Calculated properties

| Compound | Space group | System | Functional | Remark | Result |
|---|---|---|---|---|---|
| CuCd2InS4 | Fmm2 | - | HSE | - | median of the optical transition energies 6.277 eV |
| Tl2HgSiSe4 | I-42m | neutral Tl vacancy, 32-atom cell | HSE | - | calculated widest band gap in the vicinity of the Fermi level 1.905 eV; calculated highest occupied to lowest unoccupied eigenvalue gap 0.000 eV |
| monoclinic Hf2Ni2Zn3(100) surface | C2/m, #12 | film 8.2 angstroms in thickness | HSE | - | electron work function 3.71 eV |
| monoclinic In2TeS | Cm, #8 | - | r²SCAN+D3(BJ) | - | mean atomic volume 31.1 A^3/atom |
| In2SnO5 | Cmcm | Pb substituting for In, 1 in 8 | r²SCAN | - | a-axis length 4.037 Å; b-axis lattice constant 10.83 Å; unit cell dimension c 10.56 Å; average bond length at the dopant site (6 nearest neighbors) 2.295 Å; relative change in volume per atom 1.954 % |
| LiLa2ReO6 | P21/c | neutral Li-on-La antisite, 40-atom cell | MS0 | - | net μ_spin per cell 6.002 Bohr magnetons; largest atomic spin magnetic moment 1.443 Bohr magnetons |
| tetragonal Pt10CdSbSi2 | I4/mmm, #139 | - | PET-OMat-S (machine-learned potential) | - | mean atomic volume 16.3 A^3/atom |
| trigonal CsVMo2O8 | P-3, #147 | molybdenum-site niobium, 1/6 substitution | rMS-RPBEl | doubtful: it includes the strain energy of another functional's geometry | substitutional energy -2.02 eV |
| monoclinic In5As2Sb3 | Cm, #8 | antimony-site tin (site 2 of 3), 1/9 substitution | r²SCAN | - | substitutional energy 0.93 eV |
| Cd3HgS3Se | Cm | Al substituting for Hg, 1 in 4 | r²SCAN+D4 | - | calculated widest band gap in the vicinity of the Fermi level 0.839 eV; calculated highest occupied to lowest unoccupied eigenvalue gap 0.000 eV |
| cubic SrCaAgBi | F-43m, #216 | silver-site cadmium, 1/8 substitution | r²SCANh | - | largest atomic spin magnetic moment 0.520 Bohr magnetons |
| Sr2Cu4SnGe3 | P-4m2 | neutral Cu vacancy (site 2 of 3), 30-atom cell, from the pure elements | r²SCAN | - | defect formation energy 0.99 eV |
| tetragonal HfZr2Zn3(110) surface | P4/mmm, #123 | film 7.0 angstroms in thickness | SOGGA | - | electron work function 4.16 eV |
| tetragonal InBN2 | I-42d, #122 | - | SevenNet-0+D3(BJ) (machine-learned potential) | - | C44 143.9 GPa; Poisson's ratio (Voigt–Reuss–Hill average) 0.293; polycrystalline P-wave velocity 7.229 km/s; transverse acoustic velocity vT in polycrystalline form 3.909 km/s; elastic Debye temperature θD 611.4 K |
| rhombohedral RbBrCl2 | R-3m, #166 | neutral chlorine vacancy, 48 atoms per supercell | r²SCAN+D3(BJ) | - | net μ_spin per cell 1 Bohr magnetons; largest atomic spin magnetic moment 0.417 Bohr magnetons |
| MgHgZnCdS4 | Pm | - | PBE0 | - | calculated band-gap energy 2.56 eV |